Formula & Symmetry & System & Method & Remark & Result \\
\hline
an isolated pair of neutral B and Sb atoms & - & lowest electronic state found, relative to the separate atoms & scalar-relativistic r²SCAN & not checked against measurements & interaction energy (0.4 Å apart) 1016.0 eV; interaction energy (0.45 Å apart) 753.6 eV; interaction energy (0.5 Å apart) 567.3 eV; interaction energy (0.6 Å apart) 325.9 eV; interaction energy (0.7 Å apart) 191.8 eV; interaction energy (0.8 Å apart) 117.1 eV \\
nickel monosilicide (NiSi) & Pnma, #62 & platinum replacing silicon (Pt_Si) & RPBE on r²SCAN geometries & not checked against measurements; may not be converged with the cell's size & solution energy (against bulk Pt and bulk Si) 1.06 eV \\
otherwise clean silicon (001)-(2×1) surface whose top atomic layer is germanium & - & reaction PH2* → PH* + H* (decomposition of an adsorbed fragment; the group's H moves to a surface Ge atom that is two bonds from its site, and its P atom bonds to a surface Ge atom that is two bonds from its site) at the two atoms of one dimer (Ge-PH2 and Ge-H), 2.36 nm² slab cell & r²SCAN+rVV10 & not checked against measurements; a state with two lone dangling bonds may have a lower, spin-polarized form & reaction energy 0.35 eV \\
a free-standing (100) film of 6 cation layers cut from monoclinic (P21/c) ZrO2 & - & with 3 H2O taken up on each face per 28 Å² cell & r²SCAN+rVV10 & not checked against measurements; some molecules are loosely bound and turn easily; sensitive to the arrangement of H; the k-mesh can miss a band edge & electron affinity (from the bulk band edge, mean of both faces) 2.40 eV \\
α-cristobalite SiO2(101) with 4.9 single silanols per nm² & - & N atom (in C4H14HfN3; bonded to 2 C and Hf; one of 2 alike) of the adsorbed product of the step O-Hf(C5H5)(NMe2)2* + NH3 → O-Hf(NH2)(NMe2)2* + CpH (earlier: HfCp(NMe2)3 binds at O-H and loses NMe2 as HNMe2), coverage 0.61 per nm² & HSE06 ΔSCF on r²SCAN+rVV10 geometries & not checked against measurements; the product may have lower forms & core-level N 1s binding-energy shift (relative to N bonded to 2 C and Hf in gaseous HfCp(NMe2)3) 0.09 eV \\
interstitial H in amorphous Ga-Zn oxide (Ga:Zn = 5:1) & - & charge -1, as a hydroxyl whose O is bonded to Ga at 1.93 Å, Ga at 2.11 Å, with the next O 2.27 Å from H & r²SCAN & a learned potential made the glass; this method's wavenumbers just missed their lab check & harmonic O-H stretch wavenumber 3697 cm-1; O-H bond length 0.968 Å; Bader charge of H 0.58 e \\
amorphous In-Ga-Zn oxide (In:Ga:Zn = 1:1:2) & - & Zn atom (bonded to 4 O at 1.92 to 2.05 Å), defect-free, quenched sample 5 & HSE06 on r²SCAN geometries & such values missed their lab check; a learned potential made the glass & quadrupole coupling C_Q of ⁶⁷Zn -21.1 MHz \\
(0001) face of 4H-SiC with a single OH on every outermost silicon & - & reaction O-H* + MoOCl4 → O-MoOCl3* + HCl, 0.98 nm² surface unit cell, gas-phase pressure of 10 Pa & transition-state theory on r²SCAN+rVV10 & this method missed its lab check on sticking probabilities; a higher saddle may lie on the way; an electron probably moves on adsorption; on the hexagonally stacked one of this polytype's two terraces & Arrhenius activation energy of the reaction from the adsorbed state (250 °C) 1.03 eV; log10 of the prefactor of the reaction from the adsorbed state in s⁻¹ (250 °C) 11.2; log10 of the rate constant of the reaction from the adsorbed state in s⁻¹ (250 °C) 1.2 \\
SiCl2 adsorbed on bare Si(100), with buckled dimers (p(2×2)) & - & coverage 0.85 per nm², intact & r²SCAN+rVV10 & this method missed its lab check; at best metastable, as a reacted form is lower in r2SCAN+rVV10 & adsorption energy (negative if bound) -2.68 eV \\
the reaction SiCl2N(CH3)2* → SiClN(CH3)2* + Cl* on Si-terminated C49-TiSi2(021) (axes a < c < b) & - & - & optB88-vdW//rev-vdW-DF2 & not checked against measurements & reaction energy (each species adsorbed separately) -0.58 eV \\
clean (100) surface of TiN & - & inhibitor layer of 1,2,4-triazole (bound by triazole → C2H2N3* + ½ H2), lateral cell area: 1.78 nm² & RPBE//r²SCAN+rVV10 & r2SCAN+rVV10 missed its lab check on layers' densities and losses & reaction energy per added molecule (from 0 to 0.6 per nm²) -1.08 eV; reaction energy per added molecule (from 0.6 to 1.1 per nm²) -1.04 eV; reaction energy per added molecule (from 1.1 to 1.7 per nm²) -0.70 eV; reaction energy per added molecule (from 1.7 to 2.2 per nm²) -1.09 eV; reaction energy per added molecule (from 2.2 to 3.4 per nm²) -0.74 eV; reaction energy per added molecule (from 3.4 to 3.9 per nm²) -0.69 eV \\
Sc-doped rocksalt GaN with 20.8% of the cation sites substituted & - & fully relaxed, single Ga38Sc10N48 SQS & HSE06 on r²SCAN+rVV10 geometries & not checked against measurements & highest filled level relative to the wurtzite phase's (aligned at the anions) 0.57 eV; lowest empty level relative to the wurtzite phase's (aligned at the anions) -0.36 eV \\
monoclinic hafnium oxide & - & nickel replacing hafnium (Ni_Hf), charge 0, spin 1, about C1 symmetry, nucleus: Hf with 7 O at 2.03 to 2.21 Å, 4.11 Å from the atom with the most spin & DD-PBE0 on HSE06 geometries & the ground state is unsure & net spin on the atom (in its Voronoi cell) -0.009 electrons \\
the reaction cyclo[C(CH2CH3)CH2CH2CH2CH2]* → cyclo[C(CH2CH3)CH2CH2CH2CH]* + H* on Rh(211) & - & - & optB88-vdW//rev-vdW-DF2 & not checked against measurements & reaction energy (each species adsorbed separately) -0.68 eV \\
a-ZrSiO4 & - & reaction Zr-O + H2O → Zr-OH + H-O of one molecule with one Zr-O bond, at the bond with the lowest TS energy found & r²SCAN on r²SCAN+rVV10 geometries & barely checked against measurements; a learned potential made the glass; probably about 0.2 eV too low, to judge by coupled cluster on molecules; the search is unsure in glasses with a metal; the attacked bond doesn't fully break & activation barrier (from the molecule's lowest state beside the bond) 0.40 eV \\
interfacial Ni in the Rh(111)/Si3N4(0001) coincidence interface (beta polymorph of Si3N4) & - & 1 solute per 1.56 nm², 25:3 surface unit cell match, twist angle 30°, Si3N4 strain 2% and 2% & r²SCAN & this method missed its lab check; an idealized interface, with no sites tried inside the Si3N4; the host has moments that may be an artifact & Rice-Wang change in the work of separation per solute atom (negative if embrittling) (solute on the Rh fracture surface) 0.08 eV; change in the work of separation per area (solute on the Rh fracture surface) 0.01 J/m² \\